Computed values

formula  symmetry  case  functional  remark  result
gas-phase reaction BCl2I + HI → BClI2 + HCl  -  -  ωB97M-V//ωB97X-D3(BJ)  -  reaction enthalpy at 298 K 29.2 kJ/mol; Gibbs energy of reaction at 100 °C and 1 bar 29.4 kJ/mol; Gibbs energy of reaction at 200 °C and 1 bar 29.6 kJ/mol; Gibbs energy of reaction at 300 °C and 1 bar 29.7 kJ/mol; Gibbs energy of reaction at 400 °C and 1 bar 29.9 kJ/mol
pristine bixbyite-type In2O3(111)  -  Hf atom (bonded to 4 N, and to O of the surface) of intact adsorbed Hf(NMe2)4, adsorption density 0.56 nm⁻²  r2SCAN+rVV10  -  shortest bond length Hf-N 1.99 Å; longest bond length Hf-N 2.22 Å; bond length Hf-O (to the surface) 2.19 Å; height above the adsorbate-free surface's top heavy atom 1.7 Å
amorphous In-Ga-Zn oxide (In:Ga:Zn = 1:4:1)  -  O atom (bonded to 2 In and 2 Ga at 1.85 to 2.20 Å), defect-free, quenched sample 6  LAK on r2SCAN geometries  such values missed their lab check; a learned potential made the glass  quadrupole coupling C_Q of ¹⁷O 3.56 MHz
ordered Hf0.5Zr0.5O2  Pc  Si substitutional on Hf paired with a La substitutional on Hf, polar orthorhombic phase, Hf and Zr in alternate (001) planes, charge 0, spin 1/2, about C1 symmetry, nucleus: Zr with 7 O at 2.06 to 2.33 Å, 2.17 Å from the atom with the most spin  PBEsol on HSE06 geometries  a lower, rearranged state exists; the isotropic part is numerically unsure by about 3 MHz; the isotropic part lacks core polarization  isotropic ⁹¹Zr hyperfine coupling a 0.55 MHz
a-SiO2 with 4.1 F/nm²  -  etch step (*O)SiF3 + Cl(g) → *O• + SiClF3(g) (Cl• breaking the last Si-O back bond, from the Si side; once the site has reacted with 2 HF), site with one Si atom initially bonded to three F (1.56, 1.57, 1.57 Å) and one O (1.60 Å), 1.45 nm² surface cell  RPBE//r2SCAN+rVV10  r2SCAN+rVV10 missed its lab check on barriers; one patch of a glass that a learned potential made; one site of one small amorphous model; semilocal DFT tends to lower or remove radicals' barriers; the surface is metastable, as it has a lower form  activation barrier (from the adsorbed state) 1.21 eV; reverse barrier (from the adsorbed products) 0.41 eV; overall barrier (largest rise from any state to a later one, desorption included) 1.39 eV
a-InZnO (In:Zn = 1:5)  -  Zn atom (bonded to 4 O; 3.59 Å from the defect) at an O vacancy (charge 0; the missing O was bonded to 2 In and 2 Zn; nearest metals In at 1.7 Å, Zn at 1.9 Å, Zn at 2.1 Å, In at 2.9 Å and Zn at 3.2 Å)  r2SCAN  such values missed their lab check; a learned potential made the glass; it may ionize in a larger cell; the sign means little, as η is near 1  quadrupole coupling C_Q of ⁶⁷Zn -8.4 MHz; field-gradient asymmetry η 0.93
2×2 adatom structure of clean Ge(111)  -  reaction P(SiH3)3(g) → P(SiH3)2* + SiH3* (dissociative adsorption; P(SiH3)2 goes to the Ge adatom and SiH3 to the Ge rest atom) at an adatom and the nearest rest atom (bare Ge and bare Ge), cell cross-section 1.66 nm² parallel to the surface  transition-state theory on HSE06-D3(BJ)//r2SCAN+rVV10  r2SCAN+rVV10 missed its lab check on barriers  log10 of the rate constant of crossing the barrier in s⁻¹ (from the adsorbed state, 300 °C) 8.3; log10 of the rate constant of crossing the barrier in s⁻¹ (from the adsorbed state, 400 °C) 8.9; log10 of the rate constant of crossing the barrier in s⁻¹ (from the adsorbed state, 500 °C) 9.3
otherwise H-covered Si(001)-2×1  -  reaction SnH3* + H* → SnH2* + H2(g) (elimination from an adsorbed fragment; the group's H leaves with the other site's H) at the two atoms of one dimer (Si-SnH3 and Si-H), 2.36 nm² cell  r2SCAN+rVV10  -  change in the cell's outward dipole (at the transition state, from the surface before the step) 0.02 e Å; Hirshfeld charge of the reacting Si atom (at the transition state) 0.04 e; Hirshfeld charge of the reacting Sn atom (at the transition state) 0.24 e
an O vacancy near the interface of amorphous SiO2 on monolayer MoS2  -  3.2 Å into the amorphous SiO2 from interface 1, total charge +1, reaction: Si-H-Si → Si-Si + H on a nearby anion  HSE06+D3(BJ) + transition-state theory with a kT/h prefactor  one path at one site in one model; the products have a lower arrangement; not checked against measurements  log10 of the zero-point-corrected reverse rate per second (at 125 °C) -8.4; log10 of the zero-point-corrected reverse rate per second (at 400 °C) 0.5
Al  Fm-3m  randomly placed Ir atoms on Al sites, c = 12.0/100 per lattice site  r2SCAN on PBEsol geometries  -  density of states at the Fermi level 0.33 states/(eV atom)
a-InGaO (In:Ga = 3:1)  -  In atom (bonded to 6 O; 3.96 Å from the defect) at an O vacancy holding two H (charge +2; as one H on metal and a hydroxyl; the missing O was bonded to 3 In and 1 Ga; nearest metals In at 2.1 Å, Ga at 2.2 Å, In at 2.2 Å, In at 2.5 Å and In at 3.4 Å)  LAK on r2SCAN geometries  such values missed their lab check, which had only other elements; a learned potential made the glass  quadrupole coupling C_Q of ¹¹⁵In -248 MHz
clean (10-10) surface of AlN  -  C atom (bonded to H, 2 C and N; one of 2 alike) of intact adsorbed SiH3(NiPr2), adsorption density 1.08 nm⁻²  r2SCAN ΔSCF on r2SCAN+rVV10 geometries  its lab check passed, but had no case like this; at best metastable, as a reacted form is lower  core-level C 1s binding energy (from the vacuum level of the adsorbate-free surface, calibrated to one measured line) 291.41 eV
the reaction IrCp(CO)* → Ir(CO)* + (Cp)* on Ir(100)  -  -  harmonic transition-state theory on r2SCAN+rVV10//rev-vdW-DF2  the same calculation in rev-vdW-DF2 missed its lab check on barriers; an adsorbate's ring lies on the surface, and has nearly left its metal  log10 of the forward rate constant in s⁻¹ (200 °C) 3.3; log10 of the forward rate constant in s⁻¹ (300 °C) 5.2; log10 of the forward rate constant in s⁻¹ (400 °C) 6.4
wurtzite Al0.67Sc0.33N with C on 4.17% of the anion sites and O on 4.17% of the anion sites  -  stress-free, one quasi-random Al32Sc16C2N44O2 cell, uniform polarization reversal through the layered hexagonal structure  PBEsol  the same calculation in r2SCAN+rVV10 missed its lab check; real films switch at far lower fields  intrinsic coercive field from the path's steepest slope (forward) 9.3 MV/cm; intrinsic coercive field from the path's steepest slope (backward) 5.8 MV/cm
SiH3SiH2/Si-terminated Mo3Si(110) with an Br precoverage of 7.4 nm⁻²  -  1.35 nm² of surface per periodic cell  rev-vdW-DF2  this method missed its lab check on clean surfaces; the layer rearranges into a higher form than its reference, and a lower one may exist; an adsorbed state may be short-lived; an adsorbate has partly split  change in adsorption energy from the clean surface (positive if weaker) 2.07 eV
amorphous indium gallium zinc oxide with an atomic ratio of In:Ga:Zn = 1:1:4  -  O atom (bonded to 1 In, 1 Ga and 1 Zn; 2.80 Å from the defect) at an O vacancy with one H 4.2 Å away (charge -1; as H on metal; the missing O was bonded to 1 In and 3 Zn; the metals nearest to the vacant site are Ga at 1.5 Å, In at 1.8 Å, Zn at 2.5 Å, Zn at 2.6 Å and Zn at 3.3 Å)  r2SCAN  not checked against measurements; a learned potential made the glass; metals trap two of the electrons, and in HSE06 such forms are almost never as stable as charge +1; without the cell's charged background, about 0.2 eV higher per unit of positive charge; with the core hole its sign may differ  initial-state O 1s binding-energy shift (relative to its element's mean in the defect-free film) -0.25 eV; initial-state O 1s binding-energy shift (relative to the same atom without the defect) -0.21 eV
gas-phase dissociative electron attachment e⁻ + Ge(hmds)(OH) → Ge(hmds) + OH⁻  -  hmds: bis(trimethylsilyl)amido  PBE0-D3(BJ)//ωB97X-D3(BJ)  not checked against measurements  thermochemical threshold energy at 0 K 2.64 eV
ferroelectric LiTaO3  R3c  Ag on Li's site  HSE06  a further charge may be stable  highest stable charge 4 e; lowest stable charge 0.00 e
gas-phase reaction LaCp2Et → LaCp2 + Et  -  -  a collision-limit estimate on PBE0-D3(BJ)  not checked against measurements  log10 of an upper bound on the high-pressure rate constant in s⁻¹ (200 °C) -7.6; log10 of an upper bound on the high-pressure rate constant in s⁻¹ (300 °C) -3.0; log10 of an upper bound on the high-pressure rate constant in s⁻¹ (400 °C) 0.3
ferroelectric orthorhombic HfO2  -  H at an interstitial site paired with a Sr substitutional on Hf, charge 0, spin 1/2, about C1 symmetry, nucleus: Hf with 7 O at 2.01 to 2.32 Å, 2.09 Å from the atom with the most spin  DD-PBE0 on HSE06 geometries  this charge is never the stable one; the electron may be partly the host's own  net spin on the atom (in its Voronoi cell) -0.011 electrons
an O vacancy near the interface of orthorhombic HfO2(100) on amorphous Al2O3  -  1.9 Å into the amorphous Al2O3 from interface 2, at a site bonded to 3 Al  TASK  one site in one model; a metastable level in HSE06; not converged with the cell's size; the same calculation in HSE06 missed its lab check  transition level above valence band of orthorhombic HfO2 (+1/0) 2.68 eV
wurtzite GaN  P63mc  B on Ga's site next to Ca on Ga's site, charge -1, Cs symmetry, local vibrational mode: the 7th highest of 8 found about its light atoms, in a phonon gap  r2SCAN  the structure may be metastable in r2SCAN  share of the mode's kinetic energy (on the defect's B) 0.22; share of the mode's kinetic energy (on an N 1.56 Å from the defect's B, the higher in share of 2 such) 0.14; share of the mode's kinetic energy (on an N 1.56 Å from the defect's B, the lower in share of 2 such) 0.13; share of the mode's kinetic energy (on a nearby N) 0.13; share of the mode's kinetic energy (on an N 1.46 Å from the defect's B) 0.12; share of the mode's kinetic energy (on a nearby Ca) 0.08
CdTe:I (F-43m, N_I = 9.0×10²⁰ cm⁻³, 6.25% of Te sites)  -  periodic dopant array, charge state q = 0, cell fixed to the undoped r2SCAN+rVV10 lattice, no SOC  LAK on r2SCAN geometries  not checked against measurements; the sampled k-points may miss some valleys  Fermi level above the conduction band edge (undoped host with as many electrons in jellium) 1.094 eV
IrAl  Pm-3m  Y on Ir's site  PBEsol on r2SCAN geometries  not checked against measurements; may not be converged with the cell's size  solution energy (against bulk Y and bulk Ir) 3.35 eV
monoclinic ZrO2  P21/c  Nb on Zr's site next to interstitial H, charge +1, spin 1/2, about C1 symmetry, nucleus: Nb with 7 O at 2.05 to 2.21 Å and 1 H at 2.34 Å, part of the defect and with the most spin  DD-PBE0 on HSE06 geometries  transition-metal guests' couplings missed their lab check; the orbital term is left out, and may be large  axial ⁹³Nb hyperfine coupling b (A∥ = a + 2b) -101 MHz
polar Pca2₁ phase of HfO2 with 6.25 cat.% La and 6.25 cat.% Nb  -  0% biaxial strain relative to the polar phase's (001) plane, lowest-energy orientation for this phase, one Hf28La2Nb2O64 SQS cell  r2SCAN  not checked against measurements  shortest edge of the pseudocubic cell 5.070 Å; middle edge of the pseudocubic cell 5.097 Å; longest edge of the pseudocubic cell 5.276 Å
a regular Al-O bond near the interface of Al2O3 on Si(001)  -  1.8 Å into the amorphous Al2O3 from interface 1, the upper (001) face of Si against Al2O3, total charge 0, reaction: Al-O + H2O → Al-OH + H-O  r2SCAN  one path at one site in one model; an end point may not be fully relaxed; more than one step, with one saddle converged; not checked against measurements  reverse barrier 0.88 eV
the gas-phase protolysis Cu(P(CH3)3)(acac) + CH3OH → Cu(P(CH3)3)(CH3O) + Hacac  -  Hacac: acetylacetone (enol), acac: acetylacetonate  ωB97X-D3(BJ)  -  Cu-O distance (new bond in the first product) 1.80 Å; Cu-O Mayer bond order (new bond in the first product) 0.87; Hirshfeld charge on the Cu in the first product 0.25 e; H-O distance (new bond in the second product) 1.01 Å; H-O Mayer bond order (new bond in the second product) 0.86
A-type La2O3  -  N substitutional on O paired with an Al substitutional on La, charge 0, spin 1/2, on the O site with 6 La at a mean 2.73 Å, about Cs symmetry, nucleus: La with 6 O at 2.39 to 2.74 Å and 1 N at 2.43 Å, 2.43 Å from the atom with the most spin  PBEsol on HSE06 geometries  this charge is never the stable one; the isotropic part lacks core polarization  isotropic ¹³⁹La hyperfine coupling a 212 MHz; axial ¹³⁹La hyperfine coupling b (A∥ = a + 2b) 69.4 MHz
the aqueous cleavage of the Si-O bond of Si(OH)2F-OSi(OH)3 (a cluster model of SiO2) by H3PO4  -  6 further explicit waters, etchant at 1 mol/L, an alternative to the lowest path found, associative path  ωB97M-V/SMD//B3LYP-D4  this method missed its lab check  Gibbs energy barrier at 25 °C (largest rise from the reactants or any minimum reached first) 59.2 kJ/mol
cubic AsB  F-43m  Cr substitutional on B, most stable geometry for each charge state  DD-r2SCAN  not checked against measurements  lowest principal value of the elastic dipole (positive if it expands the crystal) (charge 0) 9.7 eV; middle principal value of the elastic dipole (positive if it expands the crystal) (charge 0) 10.7 eV; highest principal value of the elastic dipole (positive if it expands the crystal) (charge 0) 23.1 eV
dmap release from adsorbed SiI2OCH(CH2N(CH3)2)(CH3) to give adsorbed dmap and adsorbed SiI2 on Ni/Si-terminated NiSi(010) (axes b < a < c)  -  dmap: 1-dimethylamino-2-propoxide  rev-vdW-DF2  not checked against measurements; the surface itself rearranges  reaction energy (each species adsorbed separately) -0.57 eV